First-principles data

amorphous In-Ga oxide (In:Ga = 1:1), O atom (bonded to 3 Ga; 3.94 Å from the defect) at an O vacancy (charge +2; the missing O was bonded to 1 In and 2 Ga; nearest metals Ga at 2.1 Å, In at 2.3 Å, Ga at 2.4 Å, Ga at 3.0 Å and In at 3.5 Å)
functional: LAK on r2SCAN geometries
remark: such values missed their lab check; a learned potential made the glass
¹⁷O NMR quadrupolar coupling parameter C_Q: 4.30 MHz

aqueous cleavage of the Si-O bond of Si(OH)3-OH by water (helped by acetic acid), 3 additional explicit H₂O, etchant at 1 mol L⁻¹, associative reaction path
functional: PBE0-D3(BJ)/SMD//B3LYP-D4
remark: this method missed its lab check; the change with temperature is unreliable
log10 of the per-bond transition state theory rate in s⁻¹ at 80 °C in 1 M etchant: 1.7

the intermediate in the aqueous oxidation of the Si-C bond of SiF3-CH2SiH3 (a cluster model of SiC or SiCO) by H2O2, 3 further explicit waters, etchant at 1 mol/L, multistep oxidation; at this point: adduct
functional: ωB97M-V/SMD//B3LYP-D4
Si–C(leaving group) Wiberg bond index: 0.76
IAO-derived charge of the silicon center: 1.92 e
IAO charge on the leaving C: -1.13 e
Wiberg bond order of the new Si–O bond: 0.47

HfZrO4 (Pc), Al on Hf's site next to N on O's site, polar orthorhombic phase, Hf and Zr in alternate (001) planes, charge -1, spin 1/2, on the O site with 2 Hf and 1 Zr at a mean 2.11 Å, about C1 symmetry, nucleus: N with 1 Al at 1.97 Å, 1 Hf at 2.23 Å and 1 Zr at 2.25 Å, part of the defect and with the most spin
functional: DD-PBE0 on HSE06 geometries
remark: this charge is never the stable one
¹⁴N isotropic hyperfine coupling constant: 21.1 MHz
¹⁴N anisotropic hyperfine constant b (A∥ = a + 2b): 37.6 MHz
¹⁴N nuclear quadrupole coupling constant: 5.70 MHz
N↑ − N↓ in the atom's Voronoi cell: 0.859 electrons

diamond(111), with one H on each top C atom, etch step (*C)2CH2 + H(g) → (*C)CH3 + *C• (H• breaking the C-C back bond; once the site has reacted with 1 H2), 0.88 nm² cell
functional: ωB97M-V//r2SCAN+rVV10 with a CCSD(T) cluster correction
remark: this method missed its lab check on barriers; semilocal DFT tends to lower or remove radicals' barriers
energy barrier from the adsorbed state: 1.11 eV
transition-state energy relative to the separated reactants: 1.17 eV
overall activation energy, taken as the largest climb from any state to a later one: 1.17 eV

monoclinic ZrO2 (P21/c), Be on Zr's site, net spin 0 μB at charge 0 and 1 μB at charge -1, in a metastable form at charge 0
functional: DFT (r2SCAN)
remark: it has rearranged away from the named sites; the same atoms are lower as another defect; one charge is never the lowest (negative U); such values missed their lab check
1D effective phonon energy ħΩ, charge 0, 0/-1 CCD: 55 meV
1D effective phonon energy ħΩ, charge -1, 0/-1 CCD: 34 meV

wurtzite AlN (P63mc), Be on Al's site next to a vacancy of N, charge +1, Cs symmetry
functional: HSE06 at r2SCAN's lattice
average Be–N bond length over 3 bonds to the defect Be: 1.707 Å

rutile GeO2, tungsten-for-germanium substitution (W_Ge), charge +1, spin 1/2, about D2h symmetry, nucleus: Ge with 6 O at 1.85 to 1.92 Å, 2.95 Å from the atom with the most spin, mean of 2 alike
functional: DD-PBE0 on HSE06 geometries
remark: the isotropic part lacks core polarization
isotropic component of the germanium-73 hyperfine tensor: -63.2 MHz
anisotropic ⁷³Ge hyperfine coupling constant b (A∥ = a + 2b): -0.96 MHz

amorphous indium-zinc oxide (1:2 In:Zn), O atom (bonded to 2 In and 2 Zn; 3.41 Å from the defect) at interstitial H (charge +1; as a hydroxyl; nearest metals Zn at 2.5 Å, Zn at 2.5 Å, Zn at 2.7 Å, Zn at 2.7 Å and In at 2.8 Å)
functional: HSE06 on r2SCAN geometries
remark: such values missed their lab check; a learned potential made the glass
¹⁷O NMR quadrupolar coupling parameter C_Q: -3.52 MHz

alpha-Al2O3 (R-3c), nitrogen-silicon pair (N_O–Si_Al), charge +1, spin 1/2, about C1 symmetry, nucleus: O with 1 Si at 1.77 Å and 3 Al at 1.91 to 2.09 Å, 2.7 Å from the atom with the most spin
functional: hybrid DFT (HSE06)
¹⁷O hyperfine coupling (A_xx + A_yy + A_zz)/3: -3.87 MHz
¹⁷O dipolar hyperfine coupling T (A∥ = a_iso + 2T): -3.12 MHz
¹⁷O C_Q: -3.87 MHz
EFG asymmetry parameter η: 0.86
N↑ − N↓ in the atom's Voronoi cell: 0.016 electrons
local s-channel spin population (PAW-sphere projection): 0.001 electrons

4H-SiC (P63mc), Ta on C's site, 4H polytype, quasi-cubic (k) C site, charge +3, Ta relaxed off the site, like an interstitial beside a vacancy
functional: DFT (PBEsol)
remark: from a small supercell, whose images affect the defect strongly
on-site force constant of Ta along the softest direction: 25.5 eV/Å²
Ta self-force constant in the principal direction of intermediate stiffness: 38.0 eV/Å²
largest eigenvalue of the on-site force-constant matrix of Ta: 38.7 eV/Å²

gas-phase dissociative ionization e⁻ + TiF3(NMe2) → TiF3 + NMe2⁺ (rearranged) + 2 e⁻
functional: PBE0-D3(BJ)//ωB97X-D3(BJ)
remark: not checked against measurements
reaction threshold energy from thermochemistry at 0 K: 8.96 eV